| compound | symmetry | case | functional | remark | result |
|---|---|---|---|---|---|
| LaTiPt2Zn | I-4m2 | +0.75% biaxial strain in the (100) plane | OFR2 | - | calculated band gap 0.00 eV |
| GaLiPdTi | F$\bar{4}$3m, #216 | - | HSE | - | calculated smallest direct gap 1.676 eV |
| AlO$_{6}$PbSrTa | F$\bar{4}$3m, #216 | - | SevenNet-l3i5 (machine-learned potential) | doubtful: the cell and its end members may not have kept one structure | energy of mixing from Sr2AlTaO6 and Pb2AlTaO6 in the Fm-3m structure 1.870 meV/atom |
| Au$_{3}$NbV$_{2}$ | P4/mmm, #123 | - | GGA-PBEsol | - | formation energy -0.02 eV per atom |
| Cd$_{2}$CsMg$_{2}$P$_{3}$ | R$\bar{3}$m, #166 | - | MACE-MPA-0 (machine-learned potential) | - | elastic constant C44 18.13 GPa; Poisson's ratio (Hill average) 0.268; longitudinal speed of sound in a polycrystal 4.000 km/s; transverse speed of sound in a polycrystal 2.252 km/s; elastic Debye temperature 252.1 K |
| ordered Cs$_{0.5}$Rb$_{0.5}$SrAs | P4mm, #99 | - | GGA-PBEsol | - | hole mass (harmonic mean over directions) 0.680 m_e; shear modulus (Hill average) 7.17 GPa; Young's modulus (Hill average) 19.09 GPa; elastic constant C11 36.48 GPa; elastic constant C12 4.60 GPa |
| I$_{6}$MgPb$_{2}$ | C2/m, #12 | uniaxial strain ∥ [010]: +3% | HSE06+D3(BJ) | - | calculated band gap 3.10 eV |
| ordered Cd$_{0.5}$Zn$_{0.5}$S$_{0.5}$Se$_{0.5}$ | P3m1, #156 | -2.4% (0001) biaxial strain | r²SCAN | without LO-TO splitting | highest zone-center phonon frequency 340 cm⁻¹ |
| ordered Zr$_{4}$Zn$_{0.5}$Cd$_{0.5}$Ga | P422, #89 | - | PET-OMAD-S (machine-learned potential) | - | shear modulus (Hill average) 36.52 GPa; Young's modulus (Hill average) 97.36 GPa; highest zone-centre vibration of the computed cell 234.0 cm⁻¹; energy of mixing from Zr4ZnGa and Zr4CdGa in the I422 structure -4.764 meV/atom; Poisson's ratio (Hill average) 0.333; longitudinal speed of sound in a polycrystal 4.502 km/s |
| Li$_{4}$RaSb$_{2}$ | R$\bar{3}$m, #166 | -0.5% (0001) biaxial strain | HSE | without LO-TO splitting | highest zone-center phonon frequency 368 cm⁻¹ |
| ordered K$_{0.5}$Na$_{0.5}$Mg$_{0.25}$Zn$_{0.75}$P | Fmm2, #42 | uniaxial strain ∥ [100]: +2% | DD-RSH-CAM | - | calculated band gap 1.79 eV |
| AlCo6P4 | P-6m2 | - | PET-OMat-S (machine-learned potential) | - | volume 11.2 Å³ per atom |
| CuFrLiPo$_{2}$ | I$\bar{4}$m2, #119 | - | GGA-PBEsol | - | volume 31.1 Å³ per atom |
| ordered Mg$_{0.25}$Cd$_{0.25}$Zn$_{0.5}$S | I$\bar{4}$2m, #121 | uniaxial strain ∥ [110]: +1.5% | r²SCAN | - | static dielectric constant 8.2 |
| Se$_{2}$Te$_{2}$TiW | P$\bar{6}$m2, #187 | keeping the NbWSe$_{2}$Te$_{2}$ lattice | r²SCAN+rVV10 | without LO-TO splitting | highest zone-center phonon frequency 290 cm⁻¹ |
| Zn2AgGa | P4/mmm | - | HSE | - | density of states within about 0.2 eV of the Fermi level 0.301 states/eV per atom |